Calculated properties

According to TASK, V_O near the a-La2O3/a-SiO2 interface (1.6 Å into the amorphous SiO2 from interface 1) (remark: one site in one model; a metastable level in HSE06; the defect moves or rebonds away from this site; a nearby site is lower; a lower state of another sort isn't counted; the same calculation in HSE06 missed its lab check) has a (+2/+1) charge transition level above the VBM of amorphous La2O3 of 4.47 eV.
According to DFT-HSE06, O-deficient site (V_O) with 2 H added, close to the a-La2O3/a-HfO2 interface (0.5 Å into the amorphous HfO2 from interface 1) (remark: one site in one model; a metastable level; the passivant doesn't stay bonded at the defect; includes a wider rearrangement of the stack; its depth differs with its charge; this method missed its lab check) has a (+4/+3) charge transition level above the VBM of amorphous La2O3 of 3.48 eV and a (+3/+2) charge transition level above the VBM of amorphous La2O3 of 1.15 eV.